Simulation summary

We ran GGA-PBEsol on Lu2Pt2O7 (Fd-3m) (-3.6% biaxial strain in the (111) plane, other dimensions held) and found that its directional harmonic mean hole mass ⟨1/m_h*⟩⁻¹ is 1.294 m₀, its median optical excitation energy is 6.054 eV, its strain energy is 53.20 meV/atom and its mean in-plane stress σ_∥ (positive = tensile) is -21.47 GPa.
When Cs2MnCl4 (I4/mmm) is calculated with HISS (remark: not the ground state), the directional harmonic mean hole mass ⟨1/m_h*⟩⁻¹ is 0.625 m₀, the Hill shear modulus is 9.11 GPa, the E_Hill is 23.73 GPa, the c11 is 37.82 GPa, the c12 is 10.77 GPa and the c13 is 11.76 GPa.
We ran TASK on ordered Ga0.75Al0.25P0.25Sb0.75 (Pmm2) and found that its directional harmonic mean hole mass ⟨1/m_h*⟩⁻¹ is 0.146 m₀.
We ran r²SCAN on Rb2SBr4 (I4/mmm) (remark: doubtful: two programs disagree under PBEsol) and found that its directional harmonic mean hole mass ⟨1/m_h*⟩⁻¹ is 6.660 m₀.
We ran LDA on K2HgSiTe4 (P4/nbm) (P-42m chemical order, 100% hetero-pairs) and found that its directional harmonic mean hole mass ⟨1/m_h*⟩⁻¹ is 1.005 m₀.
We ran mBJ on Pb3HgSe2Te2 (Amm2) (remark: doubtful) and found that its directional harmonic mean hole mass ⟨1/m_h*⟩⁻¹ is 0.186 m₀.
We ran LDA on InAl5Sb6 (Pm) (-1% biaxial strain in the (001) plane) and found that its directional harmonic mean hole mass ⟨1/m_h*⟩⁻¹ is 0.163 m₀.
When CsMg3ZnSbAs2 (Pmm2) is calculated with GGA-PBEsol, the directional harmonic mean hole mass ⟨1/m_h*⟩⁻¹ is 0.300 m₀.
We ran r²SCAN+rVV10 on C10HgMn2O10 (P-1) (pressurized to 3 GPa) and found that its directional harmonic mean hole mass ⟨1/m_h*⟩⁻¹ is 2.904 m₀.
We ran LDA on AsFI2 (Cm) (remark: doubtful) and found that its directional harmonic mean hole mass ⟨1/m_h*⟩⁻¹ is 0.392 m₀.
We ran GGA-PBEsol on Li8TeSe3O16 (P2) (remark: doubtful) and found that its directional harmonic mean hole mass ⟨1/m_h*⟩⁻¹ is 3.213 m₀.
When ordered In0.75Ga0.25Se0.75S0.25 (R3m) (under +1.2% shear between [11-20] and [0001]) is calculated with rev-vdW-DF2 (remark: doubtful: the gap is so narrow that the bands may be inverted), the directional harmonic mean hole mass ⟨1/m_h*⟩⁻¹ is 0.096 m₀.
We ran GGA-PBEsol on melilite-type Ca2ZnGe2O7 (remark: doubtful) and found that its directional harmonic mean hole mass ⟨1/m_h*⟩⁻¹ is 1.241 m₀.
We ran GGA-PBEsol on Zr3Pt4As4 (I-42m) and found that its directional harmonic mean hole mass ⟨1/m_h*⟩⁻¹ is 0.250 m₀, its Hill shear modulus is 42.51 GPa, its E_Hill is 114.8 GPa, its c11 is 167.0 GPa and its c12 is 109.4 GPa.
When CS2 (P42/mnm) (pressurized to 1 GPa) is calculated with HSE06 (remark: doubtful), the directional harmonic mean hole mass ⟨1/m_h*⟩⁻¹ is 0.834 m₀.
When Hg2Mg3Te5 (R3m) is calculated with GGA-PBEsol, the directional harmonic mean hole mass ⟨1/m_h*⟩⁻¹ is 0.126 m₀.
We ran r²SCAN on LuBi3Mo4N12 (C2) and found that its directional harmonic mean hole mass ⟨1/m_h*⟩⁻¹ is 0.968 m₀.
When MgAl2SiO6 (R3) is calculated with GGA-PBEsol (remark: doubtful), the directional harmonic mean hole mass ⟨1/m_h*⟩⁻¹ is 2.570 m₀.
We ran r²SCAN on Nb3VS10 (Pm) and found that its directional harmonic mean hole mass ⟨1/m_h*⟩⁻¹ is 1.515 m₀.
We ran HSE06 on K2PuCl6 (P-3m1) and found that its directional harmonic mean hole mass ⟨1/m_h*⟩⁻¹ is 2.293 m₀ and its maximum site-projected spin moment is 3.975 Bohr magnetons.
We ran r²SCAN on MgPb3Se2Te2 (R3m) (-3% biaxial strain parallel to (10-10)) and found that its directional harmonic mean hole mass ⟨1/m_h*⟩⁻¹ is 0.224 m₀, its strain energy is 12.15 meV/atom and its mean in-plane stress σ_∥ (positive = tensile) is -1.846 GPa.
When ordered Mg0.25Hg0.75S0.5Se0.5 (Fmm2) is calculated with r²SCAN, the directional harmonic mean hole mass ⟨1/m_h*⟩⁻¹ is 0.181 m₀.
We ran r²SCAN on Zn3SSeTe (Imm2) (uniaxial strain ∥ [010]: +1.5%) and found that its directional harmonic mean hole mass ⟨1/m_h*⟩⁻¹ is 0.298 m₀, its strain energy is 1.271 meV/atom and its uniaxial stress σ (positive in tension) is 1.194 GPa.
When CI3F (Pnma) (pressurized to 6 GPa) is calculated with r²SCAN+D3(BJ) (remark: doubtful), the directional harmonic mean hole mass ⟨1/m_h*⟩⁻¹ is 0.748 m₀.